Calculated properties

| Compound | Symmetry | Method | Unscreened plasma frequency [eV] | Square root of the mean-square Fermi velocity [×10⁵ m/s] | Resistivity–mean free path product (ρλ) [×10⁻¹⁶ Ω m²] | Lowest plasma frequency ωp [eV] | Maximum plasma energy ħω_p [eV] | ρλ along the most favorable axis [×10⁻¹⁶ Ω m²] |
|---|---|---|---|---|---|---|---|---|
| Fe2Al9 intermetallic | P21/c | DFT-r2SCAN | 2.17 | 3.03 | 37.2 | 1.80 | 2.71 | 26.6 |
| Ba8Ag2Au3 intermetallic | Cmmm | DFT-r2SCAN | 2.14 | 2.84 | 32.2 | 2.09 | 2.18 | 31.9 |